Calculated properties

r2SCAN meta-GGA run on Sc₃In on an a-HfO₂ substrate (remark: a learned potential made the glass; this method failed a lab check: effective work function on HfO₂) finished: effective work function of the metal on the dielectric = 3.381 eV
r2SCAN meta-GGA run on crystalline MoTi on an a-Al₂O₃ substrate (remark: a learned potential made the glass; this method failed its lab check) finished: effective work function of the metal on the dielectric = 4.110 eV
r2SCAN meta-GGA run on largely disordered Pb₃Al on an a-Al₂O₃ substrate, interfacial oxygen 4.5 nm⁻² (remark: a learned potential made the glass; this method failed its lab check) finished: effective work function of the metal on the dielectric = 4.746 eV
r2SCAN meta-GGA run on crystalline Zr₃TaC₄ on an a-ZrO₂ substrate, interfacial oxygen 7 nm⁻² (remark: a learned potential made the glass; this method failed its lab check) finished: effective work function of the metal on the dielectric = 3.583 eV
r2SCAN meta-GGA run on Al₃Sn on an a-SiO₂ substrate (remark: a learned potential made the glass) finished: effective work function of the metal on the dielectric = 4.113 eV, metal work function after separation from the dielectric = 4.234 eV, unrelaxed work of adhesion = 0.441 J m-2